Crystal, Space group, Case, Theory, Result
V2SiO7, "C2, #5", -, PBE, crystal density 1.41 g/cm^3; energy relative to competing phases 57 meV per atom; cohesive energy E_c 6.12 eV per atom
Li6Zn5O8, "F222, #22", -, r²SCAN, net magnetic moment μ 0.00 μB per atom
Cs3AcV2O8, "P-3m1, #164", -, HSE06, calculated energy band gap 5.14 eV
Tm2Ir3Cu, "R-3m, #166", -, r²SCAN, formation enthalpy -0.78 eV per atom
TiTaO4, "I4_1md, #109", -, r2SCAN+U, net magnetic moment μ 0.00 μB per atom
HoMg3Cu2Ag2, "Pn-3m, #224", no spin, r²SCAN, crystal density 6.57 g/cm^3; density of states at the Fermi level 0.535 per eV per atom
Ir3PbBi2, "P6/mmm, #191", -, r²SCAN, mean atomic volume 22.1 Å^3/atom
CaThN2, "I4_1/amd, #141", -, r²SCAN, G 72 GPa; Young's modulus of elasticity 182 GPa